## GaLiCs2F6 [P-3m1]
r²SCAN results
c-axis hole effective mass: 8.5 m₀

## Np3K4S8 [R-3m]
r2SCAN+rVV10 results
volume: 30.2 Å³/atom

## CoMnP2O8 [P1]
r2SCAN+U results
hole effective mass at 16° from the normal to the ac plane: 1.6 m₀
hole effective mass mh* at 17° to the [10−1] axis: 4.7 m₀
hole effective mass mh* at 7° to the [101] axis: 21 m₀

## Sr2Ca2Pt3 [R-3m]
r²SCAN results
density of states at the Fermi level with spin-orbit coupling: 0.26 per eV per atom

## Co5Mn3 [Cmmm]
r²SCAN results
reflectance at 450 nm: 50 %
reflectance at 550 nm: 50 %
reflectance at 633 nm: 62 %
reflectance at 650 nm: 63 %

## Li5TcO5 [C2/m]
r²SCAN results
first-neighbor distance r(Li–O): 1.93 angstrom
first-neighbor distance r(Tc–O): 1.94 angstrom

## LaIr6Sn4 [P-6m2]
r²SCAN results
⟨V_Bader⟩(La): 21.0 Å3
⟨V_Bader⟩(Ir): 20.4 Å3
⟨V_Bader⟩(Sn): 15.4 Å3

## Pt6Mg5Sb [Immm]
r²SCAN results
calculated Eg: 0.00 eV